DFT results

Compound; Space group; Functional; Bulk modulus [GPa]
Cd6S5Se; P3m1, no. 156; Stillinger-Weber (force field); 60